DFT results

crystal  space group  functional  result
LiTl2ScCl6  Fm-3m  r2SCAN+rVV10 shifted to the HSE06 gap  direct-transition absorption onset at α = 10 × 10⁴ cm⁻¹ 5.63 eV; direct-transition absorption coefficient α(589 nm) 0.00 per μm; ideal solar cell efficiency for a 0.5 μm thick absorber with direct absorption only 0.0 %
cubic Na3SeO4F  P-43m  r2SCAN shifted to the HSE06 gap  direct-transition absorption onset at α = 10 × 10⁴ cm⁻¹ 6.97 eV; direct-transition absorption coefficient α(589 nm) 0.00 per μm; ideal solar cell efficiency for a 0.5 μm thick absorber with direct absorption only 0.0 %
cubic CmHO  F-43m  r2SCAN shifted to the HSE06 gap  direct-transition absorption onset at α = 10 × 10⁴ cm⁻¹ 4.05 eV; direct-transition absorption coefficient α(589 nm) 0.00 per μm; ideal solar cell efficiency for a 0.5 μm thick absorber with direct absorption only 0.0 %
Na3SeF  Pm-3m  r2SCAN shifted to the HSE06 gap  direct-transition absorption onset at α = 10 × 10⁴ cm⁻¹ 4.15 eV; direct-transition absorption coefficient α(589 nm) 0.00 per μm; ideal solar cell efficiency for a 0.5 μm thick absorber with direct absorption only 1.3 %
cubic U3MgRb4O12  Im-3m  r2SCAN shifted to the HSE06 gap+SOC  direct-transition absorption onset at α = 10 × 10⁴ cm⁻¹ 4.12 eV; direct-transition absorption coefficient α(589 nm) 0.00 per μm; ideal solar cell efficiency for a 0.5 μm thick absorber with direct absorption only 1.3 %
cubic Sn3PbCl8  Pm-3m  r2SCAN+rVV10 shifted to the HSE06 gap  direct-transition absorption onset at α = 10 × 10⁴ cm⁻¹ 4.55 eV; direct-transition absorption coefficient α(589 nm) 0.00 per μm; ideal solar cell efficiency for a 0.5 μm thick absorber with direct absorption only 0.0 %
trigonal PdAgCsCl6  P312  r2SCAN+rVV10 shifted to the HSE06 gap  direct-transition absorption onset at α = 10 × 10⁴ cm⁻¹ 1.85 eV; ideal solar cell efficiency for a 0.5 μm thick absorber with direct absorption only 14.9 %
cubic Mn3ZnLi2O8  P2_13  r2SCAN+U shifted to the HSE06 gap  direct-transition absorption onset at α = 10 × 10⁴ cm⁻¹ 4.11 eV; direct-transition absorption coefficient α(589 nm) 0.00 per μm; ideal solar cell efficiency for a 0.5 μm thick absorber with direct absorption only 0.4 %
SrMgNiH4  P213  r2SCAN shifted to the HSE06 gap  direct-transition absorption onset at α = 10 × 10⁴ cm⁻¹ 3.06 eV; direct-transition absorption coefficient α(589 nm) 0.00 per μm; ideal solar cell efficiency for a 0.5 μm thick absorber with direct absorption only 5.2 %
trigonal NiGeSbO6  P-31c  r2SCAN+U shifted to the HSE06 gap  direct-transition absorption onset at α = 10 × 10⁴ cm⁻¹ 1.05 eV; ideal solar cell efficiency for a 0.5 μm thick absorber with direct absorption only 28.9 %
cubic barium iron niobate  Fm-3m  r2SCAN+U shifted to the HSE06 gap  direct-transition absorption onset at α = 10 × 10⁴ cm⁻¹ 3.69 eV; direct-transition absorption coefficient α(589 nm) 0.00 per μm; ideal solar cell efficiency for a 0.5 μm thick absorber with direct absorption only 1.7 %
monoclinic FeCu2F6  P2_1/c  r2SCAN+U shifted to the HSE06 gap  direct-transition absorption onset at α = 10 × 10⁴ cm⁻¹ 1.50 eV; ideal solar cell efficiency for a 0.5 μm thick absorber with direct absorption only 27.6 %
Ra2LaSbO6  Fm-3m  r2SCAN shifted to the HSE06 gap  direct-transition absorption onset at α = 10 × 10⁴ cm⁻¹ 6.35 eV; direct-transition absorption coefficient α(589 nm) 0.00 per μm; ideal solar cell efficiency for a 0.5 μm thick absorber with direct absorption only 0.0 %
Cs2KBiF6  Fm-3m  r2SCAN shifted to the HSE06 gap  direct-transition absorption onset at α = 10 × 10⁴ cm⁻¹ 6.49 eV; direct-transition absorption coefficient α(589 nm) 0.00 per μm; ideal solar cell efficiency for a 0.5 μm thick absorber with direct absorption only 0.0 %
cubic lanthanum cerate  Fd-3m  r2SCAN shifted to the HSE06 gap  direct-transition absorption onset at α = 10 × 10⁴ cm⁻¹ 4.39 eV; direct-transition absorption coefficient α(589 nm) 0.00 per μm; ideal solar cell efficiency for a 0.5 μm thick absorber with direct absorption only 0.0 %
triclinic SbICl4  P1  r2SCAN+rVV10 shifted to the HSE06 gap  direct-transition absorption onset at α = 10 × 10⁴ cm⁻¹ 1.75 eV; ideal solar cell efficiency for a 0.5 μm thick absorber with direct absorption only 28.1 %
cubic OsRa2H6  Fm-3m  r2SCAN shifted to the HSE06 gap  direct-transition absorption onset at α = 10 × 10⁴ cm⁻¹ 4.87 eV; direct-transition absorption coefficient α(589 nm) 0.00 per μm; ideal solar cell efficiency for a 0.5 μm thick absorber with direct absorption only 1.6 %
cubic Li4BH10N3  I2_13  r2SCAN shifted to the HSE06 gap  direct-transition absorption onset at α = 10 × 10⁴ cm⁻¹ 6.76 eV; direct-transition absorption coefficient α(589 nm) 0.00 per μm; ideal solar cell efficiency for a 0.5 μm thick absorber with direct absorption only 0.0 %
cubic cesium zirconium chloride  Fm-3m  r2SCAN+rVV10 shifted to the HSE06 gap  direct-transition absorption onset at α = 10 × 10⁴ cm⁻¹ 5.21 eV; direct-transition absorption coefficient α(589 nm) 0.00 per μm; ideal solar cell efficiency for a 0.5 μm thick absorber with direct absorption only 0.0 %
cubic ordered Rb0.25Li0.75CdF3  Im-3  r2SCAN shifted to the HSE06 gap  direct-transition absorption onset at α = 10 × 10⁴ cm⁻¹ 7.18 eV; direct-transition absorption coefficient α(589 nm) 0.00 per μm; ideal solar cell efficiency for a 0.5 μm thick absorber with direct absorption only 0.0 %
cubic Na3OI  Pm-3m  r2SCAN shifted to the HSE06 gap  direct-transition absorption onset at α = 10 × 10⁴ cm⁻¹ 4.95 eV; direct-transition absorption coefficient α(589 nm) 0.00 per μm; ideal solar cell efficiency for a 0.5 μm thick absorber with direct absorption only 1.2 %
orthorhombic ordered ZrI2.5Cl0.5  Amm2  r2SCAN+rVV10 shifted to the HSE06 gap  direct-transition absorption onset at α = 10 × 10⁴ cm⁻¹ 1.34 eV; ideal solar cell efficiency for a 0.5 μm thick absorber with direct absorption only 18.9 %
Cs4SrU3O12  Im-3m  r2SCAN shifted to the HSE06 gap+SOC  direct-transition absorption onset at α = 10 × 10⁴ cm⁻¹ 3.89 eV; direct-transition absorption coefficient α(589 nm) 0.00 per μm; ideal solar cell efficiency for a 0.5 μm thick absorber with direct absorption only 1.9 %
Cs2PbCdBr6  Fm-3m  r2SCAN+rVV10 shifted to the HSE06 gap  direct-transition absorption onset at α = 10 × 10⁴ cm⁻¹ 3.49 eV; direct-transition absorption coefficient α(589 nm) 0.00 per μm; ideal solar cell efficiency for a 0.5 μm thick absorber with direct absorption only 0.9 %